First-principles data

Formula & System & Method & Remark & Bond dissociation energy (BDE) at 0 K [eV] \\
\hline
dissociation of SiF3O into SiOF2 and F in the gas phase & - & r2SCAN-D4//ωB97X-D3(BJ) & not checked against measurements & 4.30 \\
La(NH2) → La + NH2 (gas phase) & - & PBE0-D3(BJ)//ωB97X-D3(BJ) & not checked against measurements; an atom's spin-orbit lowering may be too small & 3.93 \\
gas-phase dissociation MeOH → CH2OH + H & parent molecule: methanol & B2GP-PLYP-D3(BJ)//ωB97X-D3(BJ) & not checked against measurements & 3.98 \\
reaction CF3CH2OCF2CHF2(g) → CF3CH2OCF2(g) + CHF2(g) & parent molecule: 1,1,2,2-tetrafluoroethyl 2,2,2-trifluoroethyl ether & r2SCAN-D4//ωB97X-D3(BJ) & not checked against measurements & 3.67 \\